Ca2MgS3 (P-3m1) / hybrid DFT (HSE06) / computed width of the largest electronic gap close to E_F 3.576 eV / computed HOMO-LUMO gap 3.576 eV
CaN6 (#70) / hybrid DFT (HSE06) / V/N 13.5 Å³ per atom
TiIr4Zn2Ga (#123) / DFT (PBEsol) / near-Fermi-level density of states (DOS, window half-width ≈ 0.4 eV) 0.206 states/eV per atom
ScHfRuCo (#216) / DFT (PBEsol) / near-Fermi-level density of states (DOS, window half-width ≈ 0.2 eV) 0.422 states/eV per atom / average Fermi velocity 3.809 10⁵ m/s / modulus of rigidity (Hill average) 77.48 GPa / Young's modulus E in the Hill approximation 202.1 GPa / c11 294.8 GPa / c12 110.8 GPa
NbW3Mo2(101) surface (#123), thickness t = 12.0 Å / r²SCAN+SOC / work function φ 4.02 eV
ordered In0.75Al0.25P (#121), neutral In vacancy defect (site 2 of 2), 32-atom host supercell / TASK (remark: doubtful) / net spin magnetic moment per cell 0.185 Bohr magnetons / largest local spin magnetic moment μ_spin 0.021 Bohr magnetons
OsRu2Pd4 (#12) / hybrid DFT (HSE06) / computed bandgap 0.00 eV
TiRuRhZn(110) surface (#216), thickness t = 4.3 Å / DFT (PBEsol) / near-Fermi-level density of states (DOS, window half-width ≈ 0.2 eV) 0.992 states/eV per atom
Ta3Ge2 (P4/mbm) / DFT (PBEsol) / near-Fermi-level density of states (DOS, window half-width ≈ 0.4 eV) 0.505 states/eV per atom
CuSnBi (F-43m), neutral Cu vacancy, 24-atom cell, from the pure elements / DFT (r2SCAN) (remark: doubtful) / E_form -0.28 eV
SnGe3Si2N8 (R-3m), neutral Sn vacancy, 56-atom cell / DFT (r2SCAN) / mean outward relaxation of the nearest neighbours around the defect 0.004 Å / displacement d_max of the most displaced host atom 0.151 Å
Ba3LaAu4 (P4/mmm), Pt substituting for Au (8-fold site), 1 in 16 / hybrid DFT (HSE06) / near-Fermi-level density of states (DOS, window half-width ≈ 0.4 eV) 0.638 states/eV per atom